{"formula": "tetragonal CsPb2Cl5", "xc": "r2SCAN+rVV10", "bulk/shear modulus ratio": 1.68, "longitudinal elastic wave velocity (vl) [km s⁻¹]": 2.70, "shear sound velocity [km s⁻¹]": 1.56, "average acoustic velocity [km s⁻¹]": 1.73, "Debye temperature θD [K]": 166, "minimum lattice thermal conductivity [W m⁻¹ K⁻¹]": 0.34}
{"formula": "RhI3", "sg": "C2/m", "xc": "r2SCAN+rVV10", "⟨V_Bader⟩(Rh) [Å3]": 16.2, "⟨V_Bader⟩(I) [Å3]": 38.0}
{"formula": "Ag2GaBi", "sg": "R-3m", "xc": "r²SCAN", "unscreened Drude plasma frequency ħω_p [eV]": 6.81, "minimum unscreened plasma energy over polarizations [eV]": 6.61, "first (lowest) plasmon energy [eV]": 10.69, "plasmonic quality factor −ε1/ε2 at 633 nm": 0.88, "solar absorptance αs (opaque) [%]": 27, "luminous transmittance T_lum for a 10 nm thin film [%]": 24}
{"formula": "BaIn5", "sg": "Cmmm", "xc": "r²SCAN", "reflection dip wavelength λ_dip [nm]": 440, "minimum reflectance of the dip [%]": 70}
{"formula": "C14H9F5N2O2", "sg": "P21", "xc": "r2SCAN+rVV10", "number of 2p electrons per nitrogen atom in filled states": 4.1, "centre of gravity of the occupied N 2p states with respect to the top of the valence band [eV]": -4.89, "number of 2p electrons per fluorine atom in filled states": 5.2, "centre of gravity of the occupied F 2p states with respect to the top of the valence band [eV]": -6.10}
{"formula": "monazite-type CaSO4", "sg": "P21/c", "xc": "r²SCAN", "Vzz at the Ca nucleus [×10²¹ V/m²]": 1.70, "EFG asymmetry (Ca)": 0.49, "Ca quadrupolar coupling constant CQ (absolute value) [MHz]": 1.68, "frequency of the uppermost Ca NQR line [MHz]": 0.351, "Vzz at the S nucleus [×10²¹ V/m²]": -0.45, "EFG asymmetry (S)": 0.32}
{"formula": "Ta4W3Ir", "sg": "Pmmm", "xc": "r²SCAN", "ΔEf [eV atom⁻¹]": -0.27}
{"formula": "LaY2Rh", "sg": "Pnma", "xc": "r²SCAN", "second-order elastic constant C44 [GPa]": 11.6, "second-order elastic constant C55 [GPa]": 25.3, "second-order elastic constant C66 [GPa]": 25.4}